HSE run on interstitial H near the interface of SiO2 on relaxed Si0.75Ge0.25(001), 8.6 Å into the Si0.75Ge0.25 from interface 1, bonded to 2 Si at charge +1, bonded to 1 Si at charge -1 (remark: one site in one model; shallow levels aren't counted; its depth differs with its charge) finished: stable charge state q at EF = EV (Si₀.₇₅Ge₀.₂₅) = 1 e, charge state with the lowest formation energy for EF at the CBM of Si₀.₇₅Ge₀.₂₅ = -1 e